First-principles data

## Ti8Al4CN3 (P-3m1), (10-10) surface
r2SCAN results
surface energy γ: 1.91 J m-2

## Ga33O47 (Pm, monoclinic)
r2SCAN results
E_compound − E_competing phases: 30 meV per atom

## GaVOs2 (Fm-3m, cubic), (331)-oriented surface
r2SCAN results
surface energy γ: 2.92 J m-2

## Cs24Sn7As2Te23 (P1)
HSEsol results
ΔE_f: -0.93 eV atom⁻¹

## GaPtNi2 (P4/mmm, tetragonal)
r2SCAN results
largest atomic magnetic moment: 0.52 μ_B
net magnetization: 0.23 T

## K2(NO2)(NO3) (P1), (10-1) surface
r2SCAN results
surface energy γ: 0.18 J m-2

## BiY2TlO7 (P2_1/c, monoclinic)
r2SCAN results
magnetic moment: 0.00 μB per atom

## Cu4Ga3AlTe8 (C2), (121) surface
r2SCAN+rVV10 results
surface energy γ: 0.55 J m-2

## ZnGeN2 (P-4m2, tetragonal)
r2SCAN results
shear elastic modulus: 104 GPa
elastic modulus: 264 GPa

## In2Ni2La (C2/m, monoclinic), (20-1)-oriented surface, no spin
PBEsol results
work function φ: 3.39 eV

## V10Mg11O21 (C2/m, monoclinic)
r2SCAN results
computed band gap E_g: 1.67 eV

## Ga2Cu2Ca5As4S2 (R-3m, rhombohedral)
DD-r2SCANH with spin-orbit coupling results
computed band gap E_g: 0.59 eV

## Ag5Al3Se6I2 (I-43m)
r2SCAN+rVV10, with faces that a learned potential relaxed and DFT didn't results
formation energy of a 5 nm nanoparticle from MLIP-relaxed slabs (no DFT relaxation): -0.464 eV atom⁻¹

## MnGeO4 (Cmmm, orthorhombic), (110)-oriented surface, on: cation
r2SCAN results
remark: with the H2O split
adsorption energy for H2O bound to a cationic metal or metalloid centre: -1.73 eV
E_ads(H2O) − E_ads(NH3) on a metal or metalloid ion: -0.33 eV

## Nb6Ra4O13 (I4/mmm, tetragonal)
r2SCAN results
computed band gap E_g: 0.00 eV

## IrGd3Te2 (I4/mmm, tetragonal)
r2SCAN+rVV10 results
magnetic moment: 0.00 μB per atom